Simulation summary

## F-terminated m-HfO2(-111) (18.3 F nm⁻²), C atom (bonded to 3 H and N; 5.7 Å above the adsorbate-free surface's top heavy atom; one of 5 alike) of intact adsorbed HfCp(NMe2)3, coverage 0.76 per nm²
r2SCAN ΔSCF on r2SCAN+rVV10 geometries results
remark: not checked against measurements; the surface is metastable, as it has a lower form; a bond of the surface opens
binding-energy shift of the C 1s photoelectron line from that of C with 3 H and one N as bonded neighbours in the gaseous HfCp(NMe2)3 precursor: 1.55 eV
C 1s XPS binding energy shift due to initial-state effects, relative to C attached to 3 H and N in HfCp(NMe2)3 precursor vapor: 2.21 eV
final-state component of the C 1s CLS vs C bonded to 3 H and N in HfCp(NMe2)3(g): -0.66 eV

## α-cristobalite SiO2(101) with 4.9 Q³ silanols/nm², C atom (in C10H10O3Sc; bonded to H, 2 C and Sc; C-C 1.41 to 1.42 Å, C-Sc 2.45 Å; one of 5 alike) of the adsorbed product of the step O-Sc(C5H5)2* + O3 → O-Sc(C5H5)(C5H5O3)* (earlier: ScCp3 binds at O-H and loses Cp as CpH), coverage 0.61 per nm²
HSE06 ΔSCF on r2SCAN+rVV10 geometries results
remark: not checked against measurements; the product may have lower forms
core-level C 1s binding-energy shift (relative to C bonded to H, 2 C and Sc in gaseous ScCp3): 0.16 eV